Task: estimate the r²SCAN on HSE06 geometries result for the silicon-yttrium pair (Si_La–Y_La) in hexagonal lanthanum sesquioxide (charge state 0, total spin 1/2, point group approx. Cs) (remark: this charge is never the stable one).
Answer: integrated spin density summed over all La sites 0.44 electrons, integrated spin density summed over all O sites 0.43 electrons, integrated spin density summed over all Si sites 0.00 electrons and integrated spin density summed over all Y sites 0.12 electrons

Task: estimate the r²SCAN result for O interstitial near the amorphous HfO2/amorphous Al2O3 interface (distance to interface 1 = 5.8 Å, in a-HfO2, local coordination 3 Hf + 1 O at q = +2, 4 Hf at q = -2) (remark: one site in one model; shallow levels aren't counted; includes a wider rearrangement of the stack; the defect moves or rebonds away from this site; its depth differs with its charge).
Answer: q(E_F = E_VBM), a-HfO2 2 e and stable charge state with the Fermi level at the conduction band minimum of a-HfO2 -2 e

Q: What does r²SCAN+rVV10 give for a Hf atom (bonded to 2 H and 12 C) of intact adsorbed HfCp2Me2 on dried amorphous SiO2, with strained, exposed Si and 1.4 free OH per nm² (coverage 0.69 per nm²) (remark: one small patch, and a learned potential made the glass; the surface is metastable, as it has a lower form; partly dissociated, with a bond stretched by over 18%; at best metastable, as a reacted form is lower)?
A: The distance from Hf to its nearest bonded H neighbour is 2.16 angstrom, the d_max(Hf–H) is 2.31 angstrom, the distance from Hf to its nearest bonded C neighbour is 2.24 angstrom, the d_max(Hf–C) is 2.52 angstrom and the height relative to the topmost heavy atom of the surface before adsorption is 2.3 angstrom.

Q: What does GGA-PBEsol give for in-plane diffusion of Mg in the Σ = 7 (321)[-111] symmetric tilt grain boundary of Al (fcc) (remark: the same calculation in r2SCAN missed its lab check)?
A: The energy barrier for migration along [-111] of the pair formed by Mg on an Al site and an Al vacancy is 0.98 eV and the energy barrier for migration along [1-45] of the pair formed by Mg on an Al site and an Al vacancy is 0.98 eV.

Q: What does LDA on r²SCAN+rVV10 geometries give for an unsupported 8-cation-layer (011) slab cleaved from ferroelectric o-ZrO2 (Pca21) (P ∥ c, NH2⁻(ads) on the P+ face and H⁺(ads) on the P− face, 1 of each per 38 Å² cell) (remark: not checked against measurements; the bare film is only metastable)?
A: The total-energy change per pair of compensating surface charges, relative to the bare film, with NH3 consumed (negative if favored) is -2.131 eV.

Task: estimate the G0W0@ωB97X-D3(BJ)//ωB97X-D3(BJ) result for gaseous AlMe(iPr) (name: isopropyl(methyl)aluminium) (remark: not checked against measurements).
Answer: BE of occupied level 1 (levels counted from the highest, degeneracies grouped) 7.2 eV, BE of occupied level 2 (levels counted from the highest, degeneracies grouped) 9.2 eV, BE of occupied level 3 (levels counted from the highest, degeneracies grouped) 9.6 eV, BE of occupied level 4 (levels counted from the highest, degeneracies grouped) 11.7 eV, BE of occupied level 5 (levels counted from the highest, degeneracies grouped) 12.0 eV and BE of occupied level 6 (levels counted from the highest, degeneracies grouped) 12.1 eV

Task: estimate the PBEsol at r²SCAN's lattice result for the vacancy-hydrogen pair (V_Ca–H_i) in fluorite calcium difluoride (C2v-symmetric defect, net charge -1).
Answer: ⟨d(H–F)⟩ (defect H, 2 neighbors, 72-site cell, 1 k-point) 1.156 angstrom and r(H···F) (defect H to nearest acceptor it faces, 72-site cell, 1×1×1 k-mesh) 1.159 angstrom

Q: What does RPBE on rescaled r²SCAN geometries give for the iodine interstitial (I_i) in nickel monosilicide (Pnma) (minimum-energy configuration, I uptake from I2 gas) (remark: not checked against measurements; the lowest interstitial has a host atom off its site, which may take a high barrier to reach; the small cell strains the interstitial, raising its energy)?
A: The heat of solution without zero-point correction is 6.53 eV and the solution energy E_sol with r²SCAN ZPE is 6.55 eV.

Q: What does r²SCAN with HSE06 band edges give for substitutional rhenium on the cadmium site (Re_Cd) in hawleyite (cadmium monosulfide) (μ_i = μ_i(pure element) for every species) (remark: not checked against measurements)?
A: The defect formation energy with E_F halfway between the VBM and CBM is 3.19 eV and the defect charge state q (E_F at midgap) is 1 e.

Task: estimate the PBEsol on HSE06 geometries result for Sn on Hf's site next to Sr on Hf's site in monoclinic HfO2 (P21/c) (charge -1, spin 1/2, about C1 symmetry, nucleus: Hf with 7 O at 1.98 to 2.33 Å, 2.19 Å from the atom with the most spin) (remark: this charge is never the stable one; the isotropic part lacks core polarization).
Answer: A_iso(¹⁷⁷Hf) -15.7 MHz and ¹⁷⁷Hf anisotropic hyperfine parameter b (A∥ = a + 2b) -0.70 MHz

Task: estimate the RPBE//rev-vdW-DF2 result for the SiH2Cl–H bond-breaking step SiH3Cl* → SiH2Cl* + H* on Si-terminated t-MoSi2(112) with 4.0 N(CH3)2 nm⁻² preadsorbed (lateral cell area: 1.24 nm²) (remark: the reactant is unbound in this method, so this means little).
Answer: activation energy from the adsorbed reactant 1.36 eV

Task: estimate the HSE06 result for W on Hf's site next to interstitial H in HfZrO4 (Pc) (net spin 1 μB at charge +2 and 2 μB at charge +1, in a metastable form at charge +1) (remark: the pair isn't bound at some charges; such values missed their lab check).
Answer: luminescence band width at 0 K for capture of an electron by the defect with charge +2 0.54 eV

Q: What does harmonic transition-state theory on optB88-vdW//rev-vdW-DF2 give for the reaction Hf(MeCp)2(CH3)* → Hf(MeCp)2* + CH3* on Si-terminated HfSi(210) (axes b < c < a) (remark: the same calculation in rev-vdW-DF2 missed its lab check on barriers)?
A: The 200 °C forward rate constant, log10(k/s⁻¹) is 1.9, the 300 °C forward rate constant, log10(k/s⁻¹) is 3.7, the 400 °C forward rate constant, log10(k/s⁻¹) is 5.0 and the log10(k_rev/s⁻¹) at 300 °C, per site at unit coverages is 11.2.

Task: estimate the DD-PBE0 on HSE06 geometries result for Ga on Si's site next to Se on Si's site in diamond cubic Si (Fd-3m) (charge 0, spin 1/2, about C3v symmetry, nucleus: Si with 4 Si at 2.35 to 2.36 Å, 3.86 Å from the atom with the most spin, mean of 3 alike) (remark: probably depends on the cell's size).
Answer: net spin within the atom's Voronoi cell 0.008 electrons

Q: What does HSE06 give for substitutional tantalum on the gallium site (Ta_Ga) in CuAu-I ordered In0.5Ga0.5As (chemically ordered alloy, most stable configuration at every charge state) (remark: not checked against measurements)?
A: The relaxation volume (charge state +2, electron reservoir at the VBM) is 11.8 Å3, the relaxation volume at charge +2, Fermi level at the bottom of the conduction band is 45.0 Å3, the slope of defect formation energy vs. (001) biaxial tensile strain, charge state +2, Fermi level at VBM is -126 meV/% and the strain derivative of the defect formation energy, dE_f/dε, for uniaxial tensile stress along [100] (tetragonal cell axes), q = +2, E_F at the VBM is -61 meV/%.

Task: estimate the optB88-vdW//rev-vdW-DF2 result for CH3CH(CH3)NCCH3 adsorbed on the Al-terminated Ni2Al3(10-11) surface (remark: the same calculation in rev-vdW-DF2 missed its lab check).
Answer: formation energy E_f with respect to gaseous CH4, NH3 and H2 2.57 eV